We ran PBE0-D3(BJ)//ωB97X-D3(BJ) on the gas-phase dissociative electron attachment e⁻ + Rh(OMe)2 → Rh(OMe) + OCH3⁻ (remark: not checked against measurements) and found that its 0 K thermochemical limit for the reaction is 1.61 eV. When the gas-phase dissociative electron attachment e⁻ + ZnMe(SMe) → ZnMe + SMe⁻ is calculated with ωB97M-V//ωB97X-D3(BJ) (remark: not checked against measurements), the 0 K thermochemical limit for the reaction is 1.59 eV.